Computed values

RPBE at r2SCAN's lattice run on low quartz (SiO2), V_{Si}-F_{O} pair, C1 geometry, q = 0 finished: length of the defect's F-Si bond = 1.584 Å, bond length r(O–O) in the defect center = 1.490 Å
HSE06 at r2SCAN's lattice run on Si, F_{i}-Al_{Si} pair, C1 geometry, q = 0 finished: F–Si bond length at the defect (64-site supercell, single k-point) = 1.682 Å, Al–F bond length at the defect (64-site supercell, single k-point) = 1.795 Å